Calculated properties

* chlorine at a Σ = 19 (331)[1-10] symmetrical tilt boundary in an fcc copper bicrystal, solute on the most highly compressed Cu site, 1.11 nm² of boundary per solute atom: DFT (r2SCAN) (remark: this method missed its lab check) segregation energy from a substitutional site in bulk Cu (negative if bound) 0.08 eV